Formula; Space group; Method; Remark; Alloy formation enthalpy from the Amm2 parent compounds Mn6GeGa and Fe6GeGa [meV per atom]
Mn2Fe4GeGa; #38; SevenNet-0 (machine-learned potential); doubtful; 11.48